First-principles data

formula & case & functional & remark & result \\
\hline
amorphous 2:1:2 indium-gallium-zinc oxide & In atom (bonded to 4 O; 3.82 Å from the defect) at an O vacancy (charge 0; the missing O was bonded to 1 In, 1 Ga and 1 Zn; nearest metals Ga at 1.7 Å, Zn at 1.8 Å, Zn at 2.6 Å, In at 2.9 Å and Ga at 3.7 Å) & r²SCAN & such values missed their lab check, which had only other elements; a learned potential made the glass & ¹¹⁵In C_Q 210 MHz; quadrupolar asymmetry parameter η$_Q$ 0.52 \\
amorphous indium-zinc oxide (2:1 In:Zn) & In atom (with a share of the trapped electrons; neighbours O at 2.14, 2.16 and 2.16 Å; H at 2.01 Å; nearest metal Zn at 2.76 Å; 1.71 Å from the defect) at an O vacancy holding one H (charge -1; as H on metal; the missing O was bonded to 4 In; nearest metals In at 1.7 Å, In at 2.4 Å, In at 2.5 Å, In at 2.5 Å and Zn at 2.8 Å) & HSE06 on r2SCAN geometries & such values missed their lab check, which had only other elements; a learned potential made the glass; it may ionize in a larger cell; metals trap two of the electrons, and in HSE06 such forms are almost never as stable as charge +1; includes a lasting rearrangement of the glass; the sign means little, as η is near 1 & ¹¹⁵In C_Q -212 MHz; quadrupolar asymmetry parameter η$_Q$ 0.94 \\
amorphous 3:1:1 indium-gallium-zinc oxide & In atom (neighbours O at 2.09, 2.10, 2.28 and 2.29 Å; H at 1.91 Å; nearest metal Ga at 3.19 Å; 1.91 Å from the defect) at an O vacancy holding one H (charge +1; as H on metal; the missing O was bonded to 4 In; nearest metals In at 2.1 Å, In at 2.2 Å, In at 2.6 Å, In at 2.6 Å and In at 3.7 Å) & LAK on r2SCAN geometries & such values missed their lab check, which had only other elements; a learned potential made the glass & ¹¹⁵In C_Q -272 MHz; quadrupolar asymmetry parameter η$_Q$ 0.77 \\
amorphous 2:3:1 indium-gallium-zinc oxide & In atom (bonded to 6 O; to 5 O without the defect; 2.93 Å from the defect) at interstitial H (charge -1; as a hydroxyl; nearest metals Ga at 2.4 Å, Ga at 2.5 Å, In at 2.6 Å, Ga at 2.7 Å and In at 2.9 Å) & r²SCAN & such values missed their lab check, which had only other elements; a learned potential made the glass; it may ionize in a larger cell; metals trap two of the electrons, and in HSE06 such forms are almost never as stable as charge +1; the sign means little, as η is near 1 & ¹¹⁵In C_Q 169 MHz; quadrupolar asymmetry parameter η$_Q$ 0.97 \\
amorphous In-Ga-Zn oxide (In:Ga:Zn = 3:2:1) & In atom (bonded to 5 O at 2.08 to 2.43 Å), defect-free, quenched sample 4 & HSE06 on r2SCAN geometries & such values missed their lab check, which had only other elements; a learned potential made the glass & ¹¹⁵In C_Q -276 MHz \\
amorphous indium-gallium oxide (1:1 In:Ga) & In atom (with a share of the trapped electrons; neighbours O at 2.05, 2.18, 2.19, 2.24 and 2.26 Å; nearest metal Ga at 2.80 Å; 2.08 Å from the defect) at an O vacancy (charge 0; the missing O was bonded to 3 In and 1 Ga; nearest metals Ga at 1.6 Å, In at 2.1 Å, In at 2.6 Å, In at 2.6 Å and Ga at 3.6 Å) & HSE06 on r2SCAN geometries & such values missed their lab check, which had only other elements; a learned potential made the glass & ¹¹⁵In C_Q 118 MHz; quadrupolar asymmetry parameter η$_Q$ 0.47 \\
amorphous indium-zinc oxide (5:1 In:Zn) & In atom (neighbours O at 2.17, 2.17, 2.17, 2.18, 2.20 and 2.23 Å; nearest metal In at 3.06 Å; 3.67 Å from the defect) at an O vacancy (charge +2; the missing O was bonded to 3 In; nearest metals In at 2.3 Å, In at 2.5 Å, In at 3.0 Å, In at 3.6 Å and In at 3.7 Å) & HSE06 on r2SCAN geometries & such values missed their lab check, which had only other elements; a learned potential made the glass; includes a lasting rearrangement of the glass & ¹¹⁵In C_Q 150 MHz; quadrupolar asymmetry parameter η$_Q$ 0.68 \\
non-crystalline In$_2$O$_3$ & In atom (bonded to 4 O; to 5 O without the defect; 3.07 Å from the defect) at interstitial H (charge -1; as a hydroxyl; nearest metals In at 2.5 Å, In at 2.7 Å, In at 2.9 Å, In at 2.9 Å and In at 3.1 Å) & HSE06 on r2SCAN geometries & such values missed their lab check, which had only other elements; a learned potential made the glass; the structure isn't a minimum in HSE06; it may ionize in a larger cell; metals trap two of the electrons, and in HSE06 such forms are almost never as stable as charge +1 & ¹¹⁵In C_Q -258 MHz \\
amorphous indium-gallium oxide (2:1 In:Ga) & In atom (bonded to 4 O; to 5 O without the defect; 2.52 Å from the defect) at an O vacancy (charge +2; the missing O was bonded to 3 In and 1 Ga; nearest metals In at 2.3 Å, Ga at 2.4 Å, In at 2.5 Å, In at 3.2 Å and Ga at 3.5 Å) & LAK on r2SCAN geometries & such values missed their lab check, which had only other elements; a learned potential made the glass & ¹¹⁵In C_Q -183 MHz \\
amorphous In-Ga-Zn oxide (In:Ga:Zn = 2:1:3) & In atom (bonded to 5 O at 2.05 to 2.22 Å), defect-free, quenched sample 5 & HSE06 on r2SCAN geometries & such values missed their lab check, which had only other elements; a learned potential made the glass & ¹¹⁵In C_Q 231 MHz \\
amorphous 4:1:1 indium-gallium-zinc oxide & In atom (bonded to 6 O at 2.11 to 2.33 Å), defect-free, quenched sample 5 & HSE06 on r2SCAN geometries & such values missed their lab check, which had only other elements; a learned potential made the glass; the sign means little, as η is near 1 & ¹¹⁵In C_Q -95 MHz \\
amorphous indium-gallium oxide (3:1 In:Ga) & In atom (bonded to 6 O at 2.15 to 2.24 Å), defect-free, quenched sample 6 & HSE06 on r2SCAN geometries & such values missed their lab check, which had only other elements; a learned potential made the glass & ¹¹⁵In C_Q 142 MHz \\